Simulation summary

When Mg3TiNi2 in Fd-3m is calculated with r2SCAN meta-GGA, the intermediate principal plasma energy normalized to the largest is 1, the fraction of incident solar radiation absorbed by a flat surface is 40 %, the visible light transmittance of a film 200 nm thick is 0.00 %, the negative of the ratio of the real to the imaginary part of the permittivity at 555 nm is 0.02, the reflectance at 555 nm is 61 % and the polarised reflectance contrast ΔR at 555 nm is 0 points.

We ran r2SCAN meta-GGA on SmTh₃Sn₁₂ in P4/mmm and found that its intermediate principal plasma energy normalized to the largest is 1, its fraction of incident solar radiation absorbed by a flat surface is 25 %, its visible light transmittance of a film 200 nm thick is 0.00 %, its negative of the ratio of the real to the imaginary part of the permittivity at 555 nm is 0.62, its reflectance at 555 nm is 68 % and its polarised reflectance contrast ΔR at 555 nm is 2 points.

We ran r2SCAN meta-GGA on ThCo₂Al₁₀ in Cmcm and found that its intermediate principal plasma energy normalized to the largest is 0.87, its fraction of incident solar radiation absorbed by a flat surface is 36 %, its visible light transmittance of a film 10 nm thick is 14 %, its negative of the ratio of the real to the imaginary part of the permittivity at 532 nm is 0.09, its reflectance at 532 nm is 61 % and its polarised reflectance contrast ΔR at 532 nm is 6 points.

When L10 MnGa in P4/mmm is calculated with r2SCAN+rVV10, the intermediate principal plasma energy normalized to the largest is 0.69, the fraction of incident solar radiation absorbed by a flat surface is 45 %, the visible light transmittance of a film 10 nm thick is 27 %, the negative of the ratio of the real to the imaginary part of the permittivity at 633 nm is 0.00, the reflectance at 633 nm is 49 % and the polarised reflectance contrast ΔR at 633 nm is 2 points.